crystal	space group	system	method	result
CuKS	Pnma	Te_S, substituted fraction x = 1/8	hybrid DFT (HSE06)	substitution energy E_sub 0.72 eV
Ag₂Ta₃	I4/mmm	(110) facet, 9.5 Å thick film	DFT (PBEsol)	WF 4.72 eV